Computed values

compound & space group & theory & result \\
\hline
Bi$_3$Pd$_{12}$Zr & P4/mmm & r²SCAN & average net Bader charge per Zr atom 1.83 e; average net Bader charge per Pd atom -0.31 e; average net Bader charge per Bi atom 0.62 e \\
Al$_5$CaCuPt & Imm2 & r²SCAN & g(E$_F$) 0.24 per eV per atom \\
Cl$_2$Mn$_4$O$_7$SiTe & P2$_1$/m & r²SCAN+U+rVV10 & Weiss constant θ -127 K \\
SrCaMn2O6 & I-42m & r²SCAN+U & E$_f$ -2.51 eV atom⁻¹ \\
Dy$_5$Tl$_3$ & I4/mcm & r²SCAN & reflectivity at 450 nm 33 %; reflectivity at 550 nm 41 %; reflectivity at 633 nm 53 %; reflectivity at 650 nm 54 % \\
Ca2Rh3As4 & Fmmm & r²SCAN & net magnetic moment μ 0.07 Bohr magnetons per atom \\
Ba$_2$FeO$_6$Pt & Fm-3m & r²SCAN+U & abs(m$_{spin}$) on Fe (SOC) 3.94 Bohr magnetons; abs(m$_{spin}$) on Pt (SOC) 0.35 Bohr magnetons; abs(m$_{spin}$) on O (SOC) 0.18 Bohr magnetons; spin contribution to the total magnetic moment with SOC 5.78 μB per formula unit \\
Ba$_3$CrO$_9$Sn$_2$ & C2/m & HSE06 & calculated band gap 2.25 eV \\